DFT results

With B3LYP-D4/C-PCM with no outer waters, we obtain for Co(C₃H₃N₂)(H₂O)₅²⁺ (aq) (octahedral, quintet, ligand bound by 1 ring N; ligand, in any protonation state: imidazole) (remark: a ligand is largely a radical, so the oxidation state is only formal) a bond length from Co to the ligand's ring N of 2.093 Å, a shortest bond length from Co to water of 2.124 Å and a longest bond length from Co to water of 2.143 Å.
Calculations on tantalum substituting for zirconium (Ta_Zr) in monoclinic ZrO₂ (chemical potentials referenced to the elemental phases) with rev-vdW-DF2 with HSE06 band edges (remark: not checked against measurements) yield a formation energy with Fermi level in mid gap of 1.30 eV and a most stable charge with Fermi level in mid gap of 1 e.
With PBE0-D3(BJ)//ωB97X-D3(BJ), we obtain for the gas-phase DEA channel CF₃CH₂OH + e⁻ → CF₃CHOH⁻ (rearranged) + H (parent molecule: 2,2,2-trifluoroethanol) (remark: not checked against measurements) a thermochemical threshold energy at 0 K of 1.60 eV.
Calculations on a top Zr atom (originally bonded to already come out onto the surface, 6.4 Å from its site, and has 6 F) carrying 1 hfac (the surface has 1 F fewer) on fluorinated (1̄11) facet of m-ZrO₂ carrying 18.0 F per square nanometre (rebuilt surface, 1.33 nm² simulation cell) with r2SCAN+rVV10 (remark: the surface has many rebuilt forms, and lower ones may exist; the surface is metastable, as it has a lower form) yield a Bader charge of the Zr atom of 2.83 e, a total Bader charge of the ligands of -0.62 e, an outward displacement of the Zr atom of -0.42 Å, a length of the Zr atom's shortest bond to the surface of 2.14 Å and a number of the Zr atom's remaining bonds to the surface of 4.
With binary-encounter-Bethe (BEB) theory on Hartree-Fock orbitals with an ωB97M-V threshold, we obtain for gaseous MnH(CO)3 (name: tricarbonylhydridomanganese) (remark: not checked against measurements; Hartree-Fock's electronic state may differ from DFT's; a ground state's spin is unsure) an electron-impact ionization rate coefficient (Maxwellian electrons, kT = 2 eV) of 3.5e-16 m³/s, an electron-impact ionization rate coefficient (Maxwellian electrons, kT = 3 eV) of 2.1e-15 m³/s, an electron-impact ionization rate coefficient (Maxwellian electrons, kT = 5 eV) of 1.2e-14 m³/s and an electron-impact ionization rate coefficient (Maxwellian electrons, kT = 10 eV) of 6.3e-14 m³/s.
With harmonic transition-state theory on r2SCAN+rVV10//rev-vdW-DF2, we obtain for the reaction of adsorbed Hf(NH₂)Br to give adsorbed Hf(HBr)(NH) on a slab of HfN(100) terminated by Hf/N (remark: the same calculation in rev-vdW-DF2 missed its lab check on barriers; the program warned about an electronic state; probably too high; only an estimate, as no saddle converged) a log10 of the forward rate constant in s⁻¹ (200 °C) of -17.5, a log10 of the forward rate constant in s⁻¹ (300 °C) of -11.8 and a log10 of the forward rate constant in s⁻¹ (400 °C) of -7.9.
Calculations on nickel substituting for aluminum (Ni_Al) in α-Al₂O₃ (space group R3̄c) (1 × 10^20 defects per cm^3, each with charge -1 and 2 unpaired electrons, no scattering by free carriers, mean over crystal directions) with PBEsol (partly with r2SCAN force constants) + T-matrix and Boltzmann transport (remark: the same calculation in r2SCAN missed its lab check on dopants that give free carriers; the defect's scattering is probably a little low; leaves out scattering by the defect's spin or reorientation) yield a reduction of the lattice thermal conductivity at 300 K of 15 % and an added thermal resistivity at 300 K of 4.7 m K/kW.
Calculations on the reaction AlH2(Cp)* → AlH(Cp)* + H* on Al-terminated Al3Ta(110) with RPBE//rev-vdW-DF2 (remark: the top lies below the separated reactants or products) yield an activation barrier from the adsorbed reactant of 0.68 eV and an energy of the transition state relative to the gas-phase reactant of -0.88 eV.